Calculated properties

When unstrained GaN (hexagonal, P63mc) is measured, the band gap is 3.4 eV. wurtzite GaN (space group P63mc) (+2% biaxial strain in the (0001) plane) was studied in GW (G0W0 from PBE), where its computed energy gap equals 2.80 eV.
As measured, Rh2S3 (orthorhombic, Pbcn) at ambient pressure has a band gap of 0.8 eV (thermal gap). Within HSE06@PBE, rhombohedral dirhodium trisulfide (Rh2S3) (space group #167) (at 3 GPa) is found to have a computed energy gap of 1.10 eV.